Calculated properties

wurtzite BeO in P63mc, F on O's site next to a vacancy of O, charge +1, atom: Be with 2 O at 1.60 Å and 1 F at 2.09 Å, 1.4 Å from the defect by r2SCAN ΔSCF (remark: such values missed their lab check, which had only other elements) → Be 1s BE shift vs. pristine crystal 0.55 eV, initial-state component of the beryllium 1s XPS chemical shift, referenced to the defect-free host 1.26 eV, final-state contribution to the Be 1s core-level shift relative to the perfect crystal -0.71 eV